First-principles data

We ran r2SCAN+rVV10 on Re on Cd's site in Mg3CdTe4 in P-43m (an ordered alloy) (remark: this charge state isn't settled) and found that its d_min(Re–Te), q = +1 is 2.70 Å, its off-center distance of the Re dopant, charge state +1 is 0.01 Å, its d_min(Re–Te), q = 0 is 2.70 Å, its off-center distance of the Re dopant, charge state 0 is 0.01 Å, its d_min(Re–Te), q = -1 is 2.74 Å and its off-center distance of the Re dopant, charge state -1 is 0.02 Å.

We ran HSE06 on Re_Sb in rhombohedral antimony telluride and found that its d_min(Re–Te), q = +1 is 2.74 Å, its off-center distance of the Re dopant, charge state +1 is 0.28 Å, its d_min(Re–Te), q = 0 is 2.70 Å, its off-center distance of the Re dopant, charge state 0 is 0.24 Å, its d_min(Re–Te), q = -1 is 2.68 Å and its off-center distance of the Re dopant, charge state -1 is 0.22 Å.